Simulation summary

compound; space group; theory; states at the Fermi level per eV per atom of its element (Ni 3d); states at the Fermi level per eV per atom of its element (Al 3p); states at the Fermi level per eV per atom of its element (Sb 5s); states at the Fermi level per eV per atom of its element (Sb 5p)
Ni15AlSb4; P4/mmm; r²SCAN; 0.69; 0.10; 0.019; 0.46